Relaxed structures from a DFT study of the reaction Ta-O-H* + GaMe3 → Ta-O-GaMe2* + CH4 (next cycle's ligand exchange; following O-H* + TaCl5 → O-TaCl4* + HCl and then O-TaCl4* + H2O → O-TaCl3(OH)* + HCl and then O-TaCl3(OH)* + H2O → O-TaCl2(OH)2* + HCl and then O-TaCl2(OH)2* + H2O → O-TaCl(OH)3* + HCl and then O-TaCl(OH)3* + H2O → O-Ta(OH)4* + HCl; the grafted Ta is bonded to one O and one OH of the surface) on α-cristobalite SiO2(101) with 4.9 single silanols per nm²

They can include metastable forms, forms that only their symmetry keeps from distorting, and reference structures, such as a clean host or a free molecule. Many lattices were held, and may come from another functional. Learned potentials proposed many of the starting structures, and made any amorphous part.

A slab (3 C, 1 Ga, 28 H, 68 O, 32 Si and 1 Ta atoms), relaxed in r2SCAN+rVV10 with the first 40 atoms held:
133
Lattice="12.8567 0 0 -2.0524 12.6918 0 0 0 27.5" pbc="T T F"
H 7.08 2.814 6
H 3.353 5.987 6
H -0.375 9.16 6
H 8.755 12.333 6
H 1.73 0.184 6.474
H 10.859 3.357 6.474
H 7.132 6.53 6.474
H 3.405 9.703 6.474
O 5.86 1.102 7.332
O 2.133 4.275 7.332
O 11.262 7.448 7.332
O 7.535 10.621 7.332
Si 6.589 2.542 7.355
Si 2.862 5.715 7.355
Si -0.866 8.888 7.355
Si 8.264 12.061 7.355
Si 2.254 0.294 7.843
O 9.266 0.518 7.774
Si 11.383 3.467 7.843
O 5.539 3.691 7.774
Si 7.656 6.64 7.843
O 1.812 6.864 7.774
Si 3.929 9.813 7.843
O 10.942 10.037 7.774
O 0 2.816 7.898
O 9.129 5.989 7.898
O 5.402 9.162 7.898
O 1.675 12.335 7.898
Si 5.232 0.017 8.345
O 2.383 1.84 8.29
Si 1.505 3.19 8.345
O 11.512 5.013 8.29
Si 10.634 6.363 8.345
O 7.785 8.186 8.29
Si 6.907 9.536 8.345
O 4.058 11.358 8.29
O 7.806 2.577 8.414
O 4.078 5.75 8.414
O 0.351 8.923 8.414
O 9.48 12.096 8.414
Si 9.103 1.719 8.85
Si 5.38 4.892 8.847
Si 1.652 8.064 8.846
O 10.409 2.671 8.869
O 6.679 5.852 8.866
O 2.953 9.023 8.865
Si 10.782 11.237 8.858
O -0.776 12.197 8.865
O 5.218 0.688 9.814
O 1.509 3.82 9.833
O 10.675 7.002 9.826
O 6.916 10.188 9.824
O 8.88 1.139 10.343
O 5.208 4.29 10.335
O 1.481 7.442 10.324
O 10.616 10.651 10.356
O 9.243 5.322 11.236
Si 4.586 0.44 11.277
O 0.128 2.165 11.33
Si 0.885 3.594 11.303
Si 10.016 6.745 11.271
O 5.505 8.528 11.275
Si 6.286 9.945 11.286
O 1.751 11.72 11.253
O 8.989 7.947 11.604
O 3.583 1.632 11.699
O -0.129 4.802 11.658
O 5.261 11.136 11.661
Si 9.44 1.332 11.85
Si 5.733 4.512 11.85
Si 1.988 7.695 11.841
Si -1.734 10.842 11.888
O 10.897 0.67 11.992
O 7.197 3.878 12.085
O 3.45 7.052 12.096
O 2.138 9.267 12.136
O -0.261 10.226 12.123
O 9.588 2.892 12.235
O 5.871 6.086 12.184
O 5.803 0.469 12.342
Si 4.994 7.425 12.346
O -1.624 12.407 12.271
Si 12.413 1.07 12.386
O 2.075 3.653 12.397
Si 8.739 4.26 12.357
O 11.163 6.763 12.411
O 7.474 9.968 12.382
Si 1.291 10.626 12.366
Si 8.779 9.082 12.743
Si 5.055 12.319 12.741
Si 3.394 2.81 12.797
O 4.689 3.776 12.832
Si -0.338 5.959 12.779
O 0.923 6.969 12.814
O 10.072 10.048 12.838
O 8.409 0.572 12.852
O 8.937 4.917 13.836
O 1.624 11.212 13.82
O 12.418 1.666 13.888
O 5.198 8.014 13.861
H 9.817 4.816 14.224
H 6.114 8.117 14.163
O 8.394 8.372 14.161
O 4.71 11.656 14.209
O 3.112 2.217 14.287
O -0.63 5.337 14.251
H 2.408 5.412 14.263
H 0.378 1.714 14.397
H 8.808 7.524 14.359
H 3.678 1.422 14.645
H 0.102 4.939 14.735
H 3.982 8.869 14.744
H 5.292 11.785 14.971
H 3.927 5.62 15.12
C 2.886 5.305 15.239
O 3.303 9.423 15.179
O 4.515 0.449 15.344
Ta 2.663 11.144 15.479
H 5.036 1 15.939
H 2.409 6.028 15.913
Ga 2.798 3.493 16.031
H 0.177 3.078 16.077
H 5.308 2.998 16.492
H 1.083 1.632 16.554
C 1.066 2.726 16.611
O 1.253 10.804 16.676
O 4.083 11.539 16.771
H 1.037 9.945 17.049
C 4.395 2.991 17.1
H 4.05 12.187 17.477
H 4.29 2.024 17.603
H 0.911 2.973 17.668
H 4.549 3.742 17.883

A slab (3 C, 1 Ga, 28 H, 68 O, 32 Si and 1 Ta atoms), relaxed in r2SCAN+rVV10 with the first 40 atoms held:
133
Lattice="12.8567 0 0 -2.0524 12.6918 0 0 0 27.5" pbc="T T F"
H 7.08 2.814 6
H 3.353 5.987 6
H -0.375 9.16 6
H 8.755 12.333 6
H 1.73 0.184 6.474
H 10.859 3.357 6.474
H 7.132 6.53 6.474
H 3.405 9.703 6.474
O 5.86 1.102 7.332
O 2.133 4.275 7.332
O 11.262 7.448 7.332
O 7.535 10.621 7.332
Si 6.589 2.542 7.355
Si 2.862 5.715 7.355
Si -0.866 8.888 7.355
Si 8.264 12.061 7.355
Si 2.254 0.294 7.843
O 9.266 0.518 7.774
Si 11.383 3.467 7.843
O 5.539 3.691 7.774
Si 7.656 6.64 7.843
O 1.812 6.864 7.774
Si 3.929 9.813 7.843
O 10.942 10.037 7.774
O 0 2.816 7.898
O 9.129 5.989 7.898
O 5.402 9.162 7.898
O 1.675 12.335 7.898
Si 5.232 0.017 8.345
O 2.383 1.84 8.29
Si 1.505 3.19 8.345
O 11.512 5.013 8.29
Si 10.634 6.363 8.345
O 7.785 8.186 8.29
Si 6.907 9.536 8.345
O 4.058 11.358 8.29
O 7.806 2.577 8.414
O 4.078 5.75 8.414
O 0.351 8.923 8.414
O 9.48 12.096 8.414
Si 5.379 4.892 8.845
Si 9.107 1.72 8.856
O 10.409 2.676 8.866
O 6.679 5.851 8.865
Si 1.65 8.062 8.853
O 2.953 9.019 8.866
Si 10.782 11.237 8.858
O -0.776 12.197 8.865
O 5.191 0.669 9.826
O 1.533 3.859 9.805
O 10.671 7.012 9.821
O 6.912 10.177 9.826
O 5.201 4.286 10.33
O 1.466 7.449 10.338
O 8.929 1.164 10.367
O 10.604 10.668 10.361
O 0.1 2.184 11.226
Si 0.861 3.617 11.241
O 9.181 5.381 11.225
Si 4.561 0.457 11.3
Si 9.988 6.786 11.259
O 5.426 8.596 11.308
Si 6.25 9.99 11.283
O 1.734 11.731 11.326
O -0.194 4.803 11.551
O 8.986 8.009 11.579
O 5.267 11.231 11.599
O 3.553 1.662 11.694
Si 9.418 1.401 11.895
Si 5.684 4.55 11.851
Si 1.933 7.687 11.872
Si 11.091 10.875 11.898
O 10.888 0.791 12.15
O 7.146 3.93 12.135
O 5.825 6.132 12.143
O 3.402 7.062 12.143
O 2.06 9.254 12.19
O -0.304 10.257 12.157
O 9.543 2.972 12.255
O -1.656 12.448 12.263
O 5.78 0.516 12.362
Si 12.444 1.143 12.364
O 2.021 3.696 12.356
Si 8.686 4.336 12.365
O 11.134 6.776 12.406
Si 4.945 7.464 12.363
O 7.432 9.994 12.388
Si 1.252 10.636 12.434
Si -0.393 5.905 12.724
Si 8.746 9.12 12.738
Si 5.035 12.352 12.745
Si 3.337 2.841 12.792
O 4.621 3.834 12.827
O 0.875 6.904 12.825
O 10.02 10.109 12.847
O 8.371 0.639 12.872
O -0.152 1.842 13.825
O 8.906 5.029 13.828
O 5.161 8 13.892
O 1.555 11.196 13.897
H -0.468 4.186 14.148
O -0.686 5.128 14.133
O 8.383 8.369 14.14
O 4.712 11.575 14.142
H 0.742 1.694 14.168
H 9.813 5 14.163
H 6.074 8.171 14.17
O 3.034 2.263 14.264
H 8.72 7.472 14.259
H 2.4 5.558 14.627
H 3.9 8.874 14.797
H 4.043 0.907 14.902
H 5.144 11.739 14.998
H 4.089 5.392 15.109
O 3.215 9.399 15.247
C 3.06 5.222 15.432
O 4.591 0.397 15.527
Ta 2.619 11.157 15.564
Ga 2.772 3.336 15.782
H 6.145 3.924 16.186
H 2.864 5.828 16.318
H 5.149 2.463 16.449
O 4.202 11.489 16.699
O 1.26 10.826 16.839
C 5.619 3.328 16.93
H 0.924 2.17 17.04
H 2.406 1.19 17.052
H 4.217 12.379 17.067
C 2.012 2.203 17.155
H 1.088 9.937 17.164
H 4.892 3.953 17.453
H 6.329 2.945 17.664
H 2.23 2.578 18.155

A slab (3 C, 1 Ga, 28 H, 68 O, 32 Si and 1 Ta atoms), relaxed in r2SCAN+rVV10 with the first 40 atoms held:
133
Lattice="12.8567 0 0 -2.0524 12.6918 0 0 0 27.5" pbc="T T F"
H 7.08 2.814 6
H 3.353 5.987 6
H -0.375 9.16 6
H 8.755 12.333 6
H 1.73 0.184 6.474
H 10.859 3.357 6.474
H 7.132 6.53 6.474
H 3.405 9.703 6.474
O 5.86 1.102 7.332
O 2.133 4.275 7.332
O 11.262 7.448 7.332
O 7.535 10.621 7.332
Si 6.589 2.542 7.355
Si 2.862 5.715 7.355
Si -0.866 8.888 7.355
Si 8.264 12.061 7.355
Si 2.254 0.294 7.843
O 9.266 0.518 7.774
Si 11.383 3.467 7.843
O 5.539 3.691 7.774
Si 7.656 6.64 7.843
O 1.812 6.864 7.774
Si 3.929 9.813 7.843
O 10.942 10.037 7.774
O 0 2.816 7.898
O 9.129 5.989 7.898
O 5.402 9.162 7.898
O 1.675 12.335 7.898
Si 5.232 0.017 8.345
O 2.383 1.84 8.29
Si 1.505 3.19 8.345
O 11.512 5.013 8.29
Si 10.634 6.363 8.345
O 7.785 8.186 8.29
Si 6.907 9.536 8.345
O 4.058 11.358 8.29
O 7.806 2.577 8.414
O 4.078 5.75 8.414
O 0.351 8.923 8.414
O 9.48 12.096 8.414
Si 9.11 1.722 8.852
O 10.407 2.681 8.866
Si 5.378 4.89 8.852
O 6.677 5.852 8.865
Si 1.651 8.061 8.85
O 2.951 9.022 8.866
Si 10.784 11.237 8.858
O -0.775 12.197 8.864
O 5.212 0.661 9.832
O 1.504 3.874 9.797
O 10.642 7.012 9.823
O 6.902 10.187 9.823
O 5.201 4.286 10.339
O 1.471 7.438 10.33
O 8.955 1.148 10.359
O 10.62 10.659 10.361
O 0.045 2.242 11.241
Si 0.818 3.669 11.234
Si 4.504 0.503 11.276
O 9.111 5.429 11.257
Si 9.942 6.821 11.259
O 5.395 8.605 11.286
Si 6.215 10 11.266
O 1.647 11.792 11.307
O -0.222 4.874 11.533
O 3.546 1.75 11.615
O 8.953 8.064 11.561
O 5.211 11.235 11.57
Si 9.415 1.424 11.89
Si 5.64 4.555 11.876
Si 1.907 7.714 11.866
Si 11.067 10.915 11.904
O 5.785 6.144 12.138
O 2.03 9.296 12.12
O 10.873 0.836 12.233
O 9.5 2.998 12.217
O 7.102 3.946 12.195
O 3.373 7.111 12.189
O -0.337 10.301 12.237
O -1.68 12.492 12.215
O 1.984 3.761 12.337
O 5.693 0.493 12.401
Si 12.442 1.195 12.4
Si 8.647 4.358 12.389
O 11.085 6.828 12.406
Si 4.926 7.483 12.36
O 7.378 10.03 12.39
Si 1.231 10.67 12.412
Si -0.435 5.963 12.717
Si 8.708 9.167 12.725
Si 5.002 12.369 12.698
O 8.326 0.656 12.827
Si 3.266 2.867 12.79
O 4.565 3.851 12.847
O 0.828 6.97 12.818
O 9.973 10.166 12.842
O -0.092 1.857 13.85
O 8.91 5.004 13.863
O 5.201 8.048 13.873
O 1.659 11.203 13.865
H 0.854 1.87 14.1
O -0.768 5.2 14.119
H 6.131 8.145 14.137
O 8.327 8.421 14.126
O 2.888 2.186 14.169
H 9.834 4.989 14.157
O 4.731 11.63 14.153
H 4.799 0.696 14.318
H -0.354 4.341 14.268
H 8.759 7.58 14.322
H 4.042 8.905 14.784
H 5.395 11.733 14.847
O 4.773 0.493 15.265
O 3.347 9.412 15.256
H 5.655 3.506 15.417
Ta 2.716 11.139 15.512
H 7.194 1.382 15.622
H 8.478 2.598 15.553
H 8.916 0.886 15.746
Ga 3.625 2.039 15.912
C 8.181 1.65 16.003
C 4.924 3.467 16.228
H 4.419 4.437 16.271
H 1.694 0.5 16.547
O 1.254 10.873 16.66
O 4.045 11.574 16.851
C 2.227 1.303 17.06
H 8.138 1.766 17.087
H 4.273 12.481 17.078
H 5.459 3.327 17.171
H 1.507 2.085 17.32
H 1.279 10.882 17.62
H 2.628 0.906 17.997

A slab (3 C, 1 Ga, 28 H, 68 O, 32 Si and 1 Ta atoms), relaxed in r2SCAN+rVV10 with the first 40 atoms held:
133
Lattice="12.8567 0 0 -2.0524 12.6918 0 0 0 27.5" pbc="T T F"
H 7.08 2.814 6
H 3.353 5.987 6
H -0.375 9.16 6
H 8.755 12.333 6
H 1.73 0.184 6.474
H 10.859 3.357 6.474
H 7.132 6.53 6.474
H 3.405 9.703 6.474
O 5.86 1.102 7.332
O 2.133 4.275 7.332
O 11.262 7.448 7.332
O 7.535 10.621 7.332
Si 6.589 2.542 7.355
Si 2.862 5.715 7.355
Si -0.866 8.888 7.355
Si 8.264 12.061 7.355
Si 2.254 0.295 7.843
O 9.267 0.518 7.773
Si 11.383 3.467 7.843
O 5.539 3.691 7.773
Si 7.656 6.64 7.843
O 1.812 6.864 7.773
Si 3.929 9.813 7.843
O 10.941 10.037 7.773
O 0 2.816 7.898
O 9.129 5.989 7.898
O 5.402 9.162 7.898
O 1.675 12.335 7.898
Si 5.232 0.017 8.345
O 2.383 1.84 8.29
Si 1.505 3.19 8.345
O 11.512 5.013 8.29
Si 10.634 6.363 8.345
O 7.785 8.186 8.29
Si 6.907 9.536 8.345
O 4.058 11.358 8.29
O 7.806 2.577 8.414
O 4.078 5.75 8.414
O 0.351 8.923 8.414
O 9.481 12.096 8.414
Si 9.109 1.722 8.852
O 10.408 2.679 8.864
Si 5.378 4.891 8.852
O 6.678 5.851 8.864
Si 1.652 8.063 8.851
O 2.952 9.022 8.866
Si 10.782 11.237 8.857
O -0.775 12.196 8.864
O 5.22 0.681 9.814
O 1.517 3.842 9.819
O 10.652 7.017 9.819
O 6.903 10.18 9.826
O 5.193 4.303 10.345
O 1.472 7.453 10.337
O 8.941 1.155 10.359
O 10.609 10.658 10.358
O 9.144 5.404 11.235
Si 4.523 0.484 11.253
O 0.043 2.217 11.26
Si 0.837 3.631 11.262
Si 9.957 6.806 11.253
O 5.416 8.588 11.297
Si 6.229 9.989 11.275
O 1.67 11.769 11.25
O 3.54 1.715 11.59
O -0.177 4.854 11.57
O 8.956 8.035 11.564
O 5.23 11.222 11.586
Si 9.406 1.414 11.891
Si 5.652 4.548 11.879
Si 1.917 7.72 11.872
Si 11.064 10.895 11.9
O 2.045 9.3 12.149
O 10.86 0.8 12.204
O 9.514 2.986 12.235
O 7.121 3.944 12.161
O 5.779 6.13 12.191
O 3.38 7.109 12.187
O -0.328 10.289 12.199
O -1.683 12.468 12.235
O 5.71 0.501 12.355
Si 12.421 1.164 12.405
O 1.988 3.674 12.395
Si 8.663 4.351 12.377
O 11.106 6.816 12.392
Si 4.931 7.484 12.383
O 7.397 10.011 12.393
Si 1.233 10.677 12.372
Si -0.417 5.961 12.731
Si 8.717 9.136 12.734
Si 4.99 12.371 12.699
O 8.32 0.654 12.83
Si 3.309 2.812 12.774
O 4.591 3.806 12.843
O 0.843 6.975 12.828
O 9.99 10.126 12.844
O 8.904 5.033 13.839
O 1.628 11.277 13.814
O -0.157 1.818 13.867
O 5.184 8.076 13.891
O -0.764 5.233 14.146
O 8.342 8.372 14.127
H 0.765 1.79 14.174
O 2.95 2.122 14.184
H 9.811 4.98 14.176
H 6.113 8.173 14.155
O 4.672 11.669 14.155
H 8.712 7.492 14.267
H -0.316 4.404 14.351
H 3.603 1.539 14.646
H 3.985 8.994 14.835
H 5.439 11.564 14.759
H 7.391 11.93 14.822
H 7.29 1.793 15.217
O 3.274 9.515 15.257
O 4.727 0.545 15.428
Ta 2.672 11.289 15.444
H 5.472 1.073 15.746
H 6.853 10.481 15.704
C 7.148 11.533 15.814
C 7.505 1.759 16.291
H 8.368 2.419 16.439
H 8.099 11.498 16.358
O 1.278 10.99 16.667
H 6.681 2.229 16.842
O 4.165 11.563 16.822
H 0.901 10.139 16.904
Ga 5.95 12.659 16.987
H 4.372 10.741 17.283
C 6.249 12.409 18.918
H 9.223 0.214 19.235
H 6.35 11.35 19.179
H 7.481 0.135 19.507

A slab (3 C, 1 Ga, 28 H, 68 O, 32 Si and 1 Ta atoms), relaxed in r2SCAN+rVV10 with the first 40 atoms held:
133
Lattice="12.8567 0 0 -2.0524 12.6918 0 0 0 27.5" pbc="T T F"
H 7.08 2.814 6
H 3.353 5.987 6
H -0.375 9.16 6
H 8.755 12.333 6
H 1.73 0.184 6.474
H 10.859 3.357 6.474
H 7.132 6.53 6.474
H 3.405 9.703 6.474
O 5.86 1.102 7.332
O 2.133 4.275 7.332
O 11.262 7.448 7.332
O 7.535 10.621 7.332
Si 6.589 2.542 7.355
Si 2.862 5.715 7.355
Si -0.866 8.888 7.355
Si 8.264 12.061 7.355
Si 2.254 0.295 7.843
O 9.267 0.518 7.773
Si 11.383 3.467 7.843
O 5.539 3.691 7.773
Si 7.656 6.64 7.843
O 1.812 6.864 7.773
Si 3.929 9.813 7.843
O 10.941 10.037 7.773
O 0 2.816 7.898
O 9.129 5.989 7.898
O 5.402 9.162 7.898
O 1.675 12.335 7.898
Si 5.232 0.017 8.345
O 2.383 1.84 8.29
Si 1.505 3.19 8.345
O 11.512 5.013 8.29
Si 10.634 6.363 8.345
O 7.785 8.186 8.29
Si 6.907 9.536 8.345
O 4.058 11.358 8.29
O 7.806 2.577 8.414
O 4.078 5.75 8.414
O 0.351 8.923 8.414
O 9.481 12.096 8.414
Si 1.651 8.063 8.848
Si 9.107 1.719 8.856
O 10.407 2.676 8.866
Si 5.378 4.891 8.853
O 6.679 5.85 8.865
O 2.953 9.022 8.866
Si 10.782 11.237 8.855
O -0.775 12.196 8.864
O 5.226 0.685 9.812
O 1.518 3.84 9.819
O 10.653 7.01 9.823
O 6.913 10.193 9.82
O 1.462 7.449 10.329
O 8.931 1.147 10.363
O 5.193 4.313 10.351
O 10.606 10.652 10.353
O 9.177 5.372 11.244
O 5.457 8.552 11.25
O 1.683 11.764 11.238
Si 4.538 0.479 11.254
O 0.054 2.209 11.262
Si 0.845 3.625 11.265
Si 9.972 6.784 11.263
Si 6.243 9.967 11.265
O 3.555 1.704 11.604
O -0.167 4.847 11.58
O 8.96 8.003 11.585
O 5.221 11.176 11.6
Si 9.407 1.381 11.898
Si 5.659 4.541 11.887
Si 1.928 7.717 11.855
Si 11.075 10.883 11.891
O 3.397 7.106 12.135
O 2.064 9.297 12.131
O 10.871 0.777 12.185
O 7.13 3.934 12.152
O 5.791 6.118 12.222
O -0.314 10.275 12.174
O -1.67 12.455 12.229
O 5.733 0.482 12.349
O 9.507 2.949 12.259
Si 12.429 1.149 12.398
O 2.001 3.671 12.393
Si 8.674 4.326 12.383
O 11.122 6.806 12.402
Si 4.944 7.479 12.355
O 7.412 9.997 12.383
Si 1.244 10.669 12.355
Si -0.396 5.959 12.739
Si 8.73 9.123 12.735
Si 4.996 12.331 12.707
O 8.341 0.595 12.849
Si 3.317 2.807 12.783
O 0.863 6.975 12.82
O 10.008 10.11 12.837
O 4.606 3.79 12.851
O 8.908 5.004 13.848
O 5.173 8.136 13.839
O 1.633 11.264 13.8
O -0.16 1.794 13.866
H 6.093 8.222 14.136
O 8.345 8.402 14.146
O 4.639 11.601 14.148
H 0.761 1.772 14.175
O 2.942 2.115 14.188
H 9.816 4.963 14.183
O -0.731 5.235 14.159
H 8.743 7.544 14.336
H -0.245 4.433 14.382
H 2.688 5.993 14.507
H 3.578 1.519 14.655
H 3.891 8.961 14.706
H 5.236 11.649 14.911
O 3.109 9.321 15.178
H 0.128 8.501 15.353
O 4.628 0.485 15.487
C 3.087 6.1 15.519
H 4.179 6.073 15.464
Ta 2.632 11.217 15.465
H 5.212 0.959 16.088
H 2.769 5.219 16.088
H -0.02 6.972 16.185
C 0.418 7.972 16.269
Ga 2.395 7.705 16.436
O 1.275 10.824 16.668
O 4.168 11.414 16.675
H 0.851 9.953 16.77
H -0.094 8.439 17.123
H 4.348 10.694 17.291
H 4.389 8.423 17.91
C 3.311 8.322 18.084
H 2.922 9.277 18.454
H 3.194 7.596 18.894

A slab (3 C, 1 Ga, 28 H, 68 O, 32 Si and 1 Ta atoms), relaxed in r2SCAN+rVV10 with the first 40 atoms held:
133
Lattice="12.8567 0 0 -2.0524 12.6918 0 0 0 27.5" pbc="T T F"
H 7.08 2.814 6
H 3.353 5.987 6
H -0.375 9.16 6
H 8.755 12.333 6
H 1.73 0.184 6.474
H 10.859 3.357 6.474
H 7.132 6.53 6.474
H 3.405 9.703 6.474
O 5.86 1.102 7.332
O 2.133 4.275 7.332
O 11.262 7.448 7.332
O 7.535 10.621 7.332
Si 6.589 2.542 7.355
Si 2.862 5.715 7.355
Si -0.866 8.888 7.355
Si 8.264 12.061 7.355
Si 2.254 0.295 7.843
O 9.267 0.518 7.773
Si 11.383 3.467 7.843
O 5.539 3.691 7.773
Si 7.656 6.64 7.843
O 1.812 6.864 7.773
Si 3.929 9.813 7.843
O 10.941 10.037 7.773
O 0 2.816 7.898
O 9.129 5.989 7.898
O 5.402 9.162 7.898
O 1.675 12.335 7.898
Si 5.232 0.017 8.345
O 2.383 1.84 8.29
Si 1.505 3.19 8.345
O 11.512 5.013 8.29
Si 10.634 6.363 8.345
O 7.785 8.186 8.29
Si 6.907 9.536 8.345
O 4.058 11.358 8.29
O 7.806 2.577 8.414
O 4.078 5.75 8.414
O 0.351 8.923 8.414
O 9.481 12.096 8.414
Si 9.108 1.722 8.85
O 10.408 2.679 8.865
Si 5.378 4.89 8.852
O 6.678 5.85 8.865
Si 1.652 8.062 8.851
O 2.952 9.022 8.867
Si 10.783 11.237 8.857
O -0.775 12.195 8.865
O 5.229 0.685 9.811
O 1.523 3.841 9.819
O 10.658 7.012 9.821
O 6.881 10.184 9.829
O 5.189 4.296 10.342
O 1.475 7.446 10.334
O 8.94 1.148 10.353
O 10.608 10.658 10.358
O 9.161 5.383 11.232
O 1.7 11.745 11.228
Si 4.541 0.469 11.251
O 0.067 2.196 11.25
Si 0.853 3.614 11.264
Si 9.971 6.786 11.257
O 5.449 8.552 11.301
Si 6.235 9.968 11.29
O 3.542 1.684 11.598
O -0.169 4.828 11.58
O 8.967 8.011 11.575
O 5.21 11.165 11.664
Si 9.418 1.396 11.882
Si 5.661 4.52 11.875
Si 1.929 7.701 11.869
Si 11.08 10.884 11.896
O 7.134 3.914 12.135
O 10.876 0.78 12.172
O 9.532 2.966 12.235
O 5.791 6.097 12.203
O 3.393 7.087 12.174
O 2.062 9.28 12.15
O -0.308 10.277 12.173
O -1.667 12.453 12.248
O 5.727 0.49 12.35
Si 12.432 1.149 12.396
O 2.006 3.657 12.394
Si 8.673 4.326 12.369
O 11.121 6.795 12.396
Si 4.945 7.453 12.382
O 7.425 10.003 12.385
Si 1.253 10.661 12.352
Si -0.403 5.94 12.737
Si 8.737 9.123 12.733
Si 5 12.36 12.733
O 8.339 0.631 12.82
Si 3.319 2.786 12.779
O 4.608 3.771 12.843
O 0.857 6.955 12.826
O 10.018 10.103 12.844
O 8.896 5.007 13.834
O 1.645 11.275 13.79
O -0.164 1.817 13.857
O 5.19 8.042 13.893
O 8.354 8.381 14.136
H 0.751 1.777 14.18
O 2.952 2.102 14.189
H 9.796 4.944 14.185
O -0.741 5.216 14.156
H 6.119 8.156 14.154
O 4.701 11.724 14.227
H -0.326 4.363 14.334
H 8.734 7.508 14.295
H 3.581 1.501 14.662
H 4.012 8.955 14.806
H 5.292 12.028 14.94
O 3.29 9.477 15.209
H 8.23 1.242 15.364
O 4.607 0.472 15.535
Ta 2.623 11.213 15.455
H 7.038 12.424 15.769
C 8.622 0.634 16.186
H 5.109 0.984 16.188
H 9.455 1.207 16.609
O 1.198 10.807 16.61
H 0.906 9.92 16.837
O 4.072 11.493 16.87
H 5.846 2.462 17.172
H 4.433 10.671 17.22
Ga 7.338 0.323 17.68
C 6.025 1.779 18.012
H 5.062 1.411 18.378
H 6.439 2.405 18.81
H 6.5 11.084 18.905
C 5.95 11.977 19.22
H 6.642 12.577 19.818
H 5.139 11.663 19.884

A slab (3 C, 1 Ga, 28 H, 68 O, 32 Si and 1 Ta atoms), relaxed in r2SCAN+rVV10 with the first 40 atoms held:
133
Lattice="12.8567 0 0 -2.0524 12.6918 0 0 0 27.5" pbc="T T F"
H 7.08 2.814 6
H 3.353 5.987 6
H -0.375 9.16 6
H 8.755 12.333 6
H 1.73 0.184 6.474
H 10.859 3.357 6.474
H 7.132 6.53 6.474
H 3.405 9.703 6.474
O 5.86 1.102 7.332
O 2.133 4.275 7.332
O 11.262 7.448 7.332
O 7.535 10.621 7.332
Si 6.589 2.542 7.355
Si 2.862 5.715 7.355
Si -0.866 8.888 7.355
Si 8.264 12.061 7.355
Si 2.254 0.294 7.843
O 9.266 0.518 7.774
Si 11.383 3.467 7.843
O 5.539 3.691 7.774
Si 7.656 6.64 7.843
O 1.812 6.864 7.774
Si 3.929 9.813 7.843
O 10.942 10.037 7.774
O 0 2.816 7.898
O 9.129 5.989 7.898
O 5.402 9.162 7.898
O 1.675 12.335 7.898
Si 5.232 0.017 8.345
O 2.383 1.84 8.29
Si 1.505 3.19 8.345
O 11.512 5.013 8.29
Si 10.634 6.363 8.345
O 7.785 8.186 8.29
Si 6.907 9.536 8.345
O 4.058 11.358 8.29
O 7.806 2.577 8.414
O 4.078 5.75 8.414
O 0.351 8.923 8.414
O 9.48 12.096 8.414
Si 9.108 1.721 8.852
O 10.408 2.678 8.865
Si 5.378 4.891 8.852
O 6.678 5.851 8.865
Si 1.652 8.063 8.851
O 2.953 9.022 8.867
Si 10.782 11.237 8.857
O -0.775 12.195 8.865
O 5.222 0.681 9.814
O 1.517 3.842 9.819
O 10.654 7.017 9.819
O 6.902 10.181 9.826
O 5.192 4.301 10.344
O 1.474 7.452 10.336
O 8.94 1.153 10.358
O 10.604 10.659 10.358
O 9.144 5.403 11.234
O 1.671 11.769 11.248
Si 4.525 0.484 11.253
O 0.045 2.216 11.262
Si 0.838 3.63 11.262
Si 9.958 6.804 11.254
O 5.417 8.588 11.3
Si 6.231 9.989 11.277
O 3.541 1.715 11.59
O -0.176 4.853 11.57
O 8.959 8.035 11.565
O 5.232 11.221 11.595
Si 9.406 1.412 11.89
Si 5.653 4.546 11.878
Si 1.918 7.719 11.872
Si 11.064 10.893 11.899
O 2.047 9.3 12.146
O 10.861 0.797 12.201
O 9.516 2.985 12.231
O 7.121 3.941 12.159
O 5.78 6.128 12.188
O 3.381 7.109 12.189
O -0.327 10.285 12.189
O -1.682 12.466 12.237
O 5.71 0.5 12.357
Si 12.421 1.161 12.405
O 1.99 3.676 12.394
Si 8.664 4.348 12.375
O 11.106 6.812 12.395
Si 4.932 7.482 12.384
O 7.401 10.01 12.393
Si 1.232 10.675 12.368
Si -0.415 5.96 12.732
Si 8.719 9.135 12.735
Si 4.991 12.373 12.704
O 8.321 0.656 12.831
Si 3.31 2.813 12.774
O 4.592 3.805 12.843
O 0.842 6.976 12.827
O 9.994 10.124 12.847
O 8.904 5.027 13.838
O 1.621 11.275 13.811
O -0.162 1.815 13.869
O 5.188 8.068 13.894
O -0.757 5.231 14.149
O 8.342 8.372 14.128
H 0.757 1.783 14.181
O 2.95 2.123 14.184
H 9.813 4.978 14.172
H 6.119 8.165 14.155
O 4.673 11.678 14.164
H -0.316 4.396 14.345
H 8.719 7.495 14.272
H 3.602 1.536 14.643
H 3.994 8.993 14.831
H 5.44 11.574 14.77
H 7.378 11.951 14.857
H 7.272 1.808 15.231
O 3.281 9.518 15.245
O 4.718 0.54 15.422
Ta 2.667 11.284 15.44
H 5.467 1.067 15.736
H 6.847 10.5 15.741
C 7.131 11.556 15.849
C 7.47 1.771 16.308
H 8.08 11.534 16.397
H 8.329 2.432 16.472
O 1.273 10.973 16.661
H 6.637 2.236 16.848
O 4.142 11.567 16.838
H 0.869 10.122 16.85
Ga 5.914 12.672 17.011
H 4.333 10.76 17.33
C 6.202 12.438 18.944
H 6.325 11.384 19.213
H 9.162 0.266 19.265
H 7.42 0.149 19.525
